When a (001) slab of Tl6SePo2 in C2/m (film 8.2 angstroms in thickness) is calculated with DFT-HSE06, the calculated band gap is 0.32 eV.

We ran HSE12s on the (010) surface of α-PbO2 in Pbcn (14.8 Å film) and found that its calculated band gap is 1.15 eV. When bulk PbO2 (β, P42/mnm) is measured, the optical gap is 1.7 eV.

When a two-dimensional structure of Sn2HfSe6 in P-31m (thickness 1 layer) is calculated with mTASK, the calculated band gap is 1.30 eV.

We ran BEEF-vdW on a (010) slab of BiY6Se5 in C2/m (film 6.1 angstroms in thickness) and found that its calculated band gap is 0.00 eV.

We ran DFT-HSE06 on a (100) slab of Co2YSi2 in I4/mmm (film 9.6 angstroms in thickness) and found that its calculated band gap is 0.00 eV.

We ran HISS on a (110) film of B4CO4 (about 12 Å thick (on the ordered crystal's own axes), with Se for the outermost O) and found that its calculated band gap is 3.05 eV.

We ran HSE03 on the (110) surface of Mn3Pt2Ni5 in Pmmm (6.3 Å film) and found that its calculated band gap is 0.00 eV.

We ran vdW-DF2 on Al5Zn2Ba in Immm and found that its calculated band gap is 0.00 eV.

When a (010) slab of Cu4NiCo in Cm (film 7.4 angstroms in thickness) is calculated with DFT-r2SCAN, the calculated band gap is 0.00 eV.

When a (100) slab of IrGeSe in P21 (film 11.2 angstroms in thickness) is calculated with DFT-HSE06, the calculated band gap is 0.23 eV.

When a (100) slab of InRh2Zr2 in P4/mbm (film 3.7 angstroms in thickness) is calculated with DFT-HSE06, the calculated band gap is 0.00 eV.

When BiLaO2IBr in Imm2 is calculated with sX-LDA, the calculated band gap is 2.46 eV.